Calculated properties

P-421m AgYTe2(100) on P-4m2 InGaAs2(112) [zincblende (110)] / r2SCAN+rVV10 with HSE06 band edges / band offset VBM(AgYTe2) − VBM(InGaAs2) -0.0561 eV / band offset CBM(AgYTe2) − CBM(InGaAs2) 0.822 eV
P2_1/c GeS2(001)/Fm-3m Li2O(111) heterojunction / r2SCAN+rVV10 with HSE06 band edges / band offset VBM(GeS2) − VBM(Li2O) -1.76 eV / band offset CBM(GeS2) − CBM(Li2O) -4.97 eV
Fm-3m ScAs(100) grown on Fm-3m Cu(100), lattice match 2 / r2SCAN+rVV10 / ideal work of separation 1.93 J m-2 / minimum atom–atom distance between film and substrate 2.35 Å / contact potential difference Φ(ScAs) − Φ(Cu) -0.284 eV
P3_121 Se(10-10) grown on C2/c BiVO4(110) / r2SCAN+rVV10 / ideal work of separation 0.324 J m-2 / minimum atom–atom distance between film and substrate 2.97 Å / interface dipole -0.145 eV